Simulation summary

isolated system of one neutral nickel atom and one neutral osmium atom, lowest state identified, atoms colliding head-on, vs. initial relative kinetic energy / scalar-relativistic ωB97M-V (remark: not checked against measurements) / apsis of the collision at 300 eV: 0.857 angstrom / apsis of the collision at 1000 eV: 0.649 angstrom / apsis of the collision at 3000 eV: 0.4754 angstrom
isolated system of one neutral bromine atom and one neutral lead atom, lowest state identified, atoms colliding head-on, vs. initial relative kinetic energy / scalar-relativistic CCSD(T) (remark: not checked against measurements) / apsis of the collision at 300 eV: 0.965 angstrom / apsis of the collision at 1000 eV: 0.715 angstrom / apsis of the collision at 3000 eV: 0.520 angstrom
isolated system of one neutral helium atom and one neutral tungsten atom, lowest state identified, atoms colliding head-on, vs. initial relative kinetic energy / scalar-relativistic LDA (remark: not checked against measurements) / apsis of the collision at 300 eV: 0.471 angstrom / apsis of the collision at 1000 eV: 0.2975 angstrom / apsis of the collision at 3000 eV: 0.1829 angstrom
an isolated pair of neutral Ti and Mn atoms, lowest electronic state found, head-on collision, by centre-of-mass energy / scalar-relativistic r2SCAN (remark: not checked against measurements) / apsis of the collision at 300 eV: 0.688 angstrom / apsis of the collision at 1000 eV: 0.504 angstrom / apsis of the collision at 3000 eV: 0.3376 angstrom
isolated system of one neutral rhodium atom and one neutral thallium atom, lowest state identified, atoms colliding head-on, vs. initial relative kinetic energy / scalar-relativistic LDA (remark: not checked against measurements; lacks spin-orbit coupling, which matters here) / apsis of the collision at 1 eV: 1.917 angstrom / apsis of the collision at 3 eV: 1.851 angstrom / apsis of the collision at 10 eV: 1.703 angstrom / apsis of the collision at 30 eV: 1.506 angstrom / apsis of the collision at 100 eV: 1.245 angstrom
an isolated pair of neutral Ni and Sr atoms, lowest electronic state found, head-on collision, by centre-of-mass energy / scalar-relativistic PBE0 (remark: not checked against measurements) / apsis of the collision at 1000 eV: 0.592 angstrom / apsis of the collision at 3000 eV: 0.412 angstrom
isolated system of one neutral bromine atom and one neutral silver atom, lowest state identified, atoms colliding head-on, vs. initial relative kinetic energy / scalar-relativistic CCSD(T) (remark: not checked against measurements) / apsis of the collision at 1000 eV: 0.655 angstrom / apsis of the collision at 3000 eV: 0.4667 angstrom
isolated system of one neutral neon atom and one neutral cesium atom, lowest state identified, atoms colliding head-on, vs. initial relative kinetic energy / scalar-relativistic MP2 (remark: not checked against measurements) / apsis of the collision at 1000 eV: 0.511 angstrom
isolated system of one neutral indium atom and one neutral iridium atom, lowest state identified, atoms colliding head-on, vs. initial relative kinetic energy / scalar-relativistic PBE0 (remark: not checked against measurements; lacks spin-orbit coupling, which matters here) / apsis of the collision at 1 eV: 1.975 angstrom / apsis of the collision at 3 eV: 1.895 angstrom / apsis of the collision at 10 eV: 1.732 angstrom / apsis of the collision at 30 eV: 1.514 angstrom / apsis of the collision at 100 eV: 1.243 angstrom
isolated system of one neutral helium atom and one neutral germanium atom, lowest state identified, atoms colliding head-on, vs. initial relative kinetic energy / scalar-relativistic LDA (remark: not checked against measurements) / apsis of the collision at 1000 eV: 0.2293 angstrom / apsis of the collision at 3000 eV: 0.1299 angstrom
an isolated pair of neutral Cr and Hf atoms, lowest electronic state found, head-on collision, by centre-of-mass energy / scalar-relativistic ωB97M-V (remark: not checked against measurements) / apsis of the collision at 300 eV: 0.832 angstrom / apsis of the collision at 1000 eV: 0.623 angstrom / apsis of the collision at 3000 eV: 0.4497 angstrom
isolated system of one neutral selenium atom and one neutral lanthanum atom, lowest state identified, atoms colliding head-on, vs. initial relative kinetic energy / scalar-relativistic MP2 (remark: not checked against measurements) / apsis of the collision at 1 eV: 1.911 angstrom / apsis of the collision at 3 eV: 1.854 angstrom / apsis of the collision at 10 eV: 1.716 angstrom / apsis of the collision at 100 eV: 1.213 angstrom / apsis of the collision at 300 eV: 0.935 angstrom / apsis of the collision at 3000 eV: 0.4812 angstrom
isolated system of one neutral gold atom and one neutral mercury atom, lowest state identified, atoms colliding head-on, vs. initial relative kinetic energy / scalar-relativistic MP2 (remark: not checked against measurements) / apsis of the collision at 1 eV: 2.156 angstrom / apsis of the collision at 3 eV: 2.025 angstrom / apsis of the collision at 10 eV: 1.819 angstrom / apsis of the collision at 30 eV: 1.591 angstrom / apsis of the collision at 100 eV: 1.312 angstrom / apsis of the collision at 300 eV: 1.055 angstrom
isolated system of one neutral germanium atom and one neutral krypton atom, lowest state identified, atoms colliding head-on, vs. initial relative kinetic energy / scalar-relativistic ωB97M-V (remark: not checked against measurements) / apsis of the collision at 1 eV: 2.273 angstrom / apsis of the collision at 3 eV: 2.002 angstrom / apsis of the collision at 10 eV: 1.685 angstrom / apsis of the collision at 30 eV: 1.395 angstrom / apsis of the collision at 100 eV: 1.083 angstrom / apsis of the collision at 300 eV: 0.827 angstrom
an isolated pair of neutral Re and Pb atoms, lowest electronic state found, head-on collision, by centre-of-mass energy / scalar-relativistic MP2 (remark: not checked against measurements; lacks spin-orbit coupling, which matters here) / apsis of the collision at 1 eV: 2.161 angstrom / apsis of the collision at 3 eV: 2.044 angstrom / apsis of the collision at 10 eV: 1.835 angstrom / apsis of the collision at 100 eV: 1.299 angstrom
isolated system of one neutral ruthenium atom and one neutral bismuth atom, lowest state identified, atoms colliding head-on, vs. initial relative kinetic energy / scalar-relativistic ωB97M-V (remark: not checked against measurements) / apsis of the collision at 300 eV: 1.009 angstrom / apsis of the collision at 1000 eV: 0.755 angstrom / apsis of the collision at 3000 eV: 0.553 angstrom